Simulation summary

## SrZnAsF in R-3m
HSE06 hybrid DFT results
calculated E$_g$^dir: 1.66 eV
calculated E$_g$^SOC: 1.56 eV

## V$_6$Hf$_2$Co$_2$TlNa$_5$O$_{24}$ in C2
HSE06 hybrid DFT results
calculated E$_g$^dir: 3.65 eV

## PtCdMgO$_4$ in Cc
HSE06 hybrid DFT results
calculated E$_g$^dir: 3.06 eV
calculated E$_g$^SOC: 2.97 eV

## Cs2Mg4SiF14 in C2/m
HSE06 hybrid DFT results
calculated E$_g$^dir: 9.26 eV

## Ac4Ti3O12 in I4/mmm
HSE06 hybrid DFT results
calculated E$_g$^dir: 2.58 eV
calculated E$_g$^SOC: 2.34 eV

## PtCa$_2$O$_4$ in P-62m
HSE06 hybrid DFT results
calculated E$_g$^dir: 2.96 eV

## CaNaHO in Pm
HSE06 hybrid DFT results
calculated E$_g$^dir: 5.05 eV

## PbCaTe$_2$ in R-3m
HSE06 hybrid DFT results
calculated E$_g$^dir: 2.04 eV
calculated E$_g$^SOC: 1.16 eV

## HgV2O6 in Ccce
HSE06 hybrid DFT results
calculated E$_g$^dir: 2.46 eV
calculated E$_g$^SOC: 2.41 eV

## zinc silicon phosphide (ZnSiP$_2$) in Pca2$_1$
HSE06 hybrid DFT results
calculated E$_g$^dir: 2.18 eV
calculated density: 3.38 g/cm3
ΔE vs. competing phases: -142 meV per atom
experiment: ZnSiP2 (I-42d): smallest direct gap 3.03 eV (80 K, thermoreflection), density 3.39 g/cm³ (X-ray)

## Ge$_5$Si$_{67}$As$_6$ in Cm
HSE06 hybrid DFT results
calculated E$_g$^dir: 0.62 eV
calculated E$_g$^SOC: 0.54 eV
calculated density: 2.78 g/cm3
ΔE vs. competing phases: 35 meV per atom

## V$_2$AlYbO$_8$ in C2/m
HSE06 hybrid DFT results
calculated E$_g$^dir: 4.22 eV
calculated density: 4.75 g/cm3
ΔE vs. competing phases: 40 meV per atom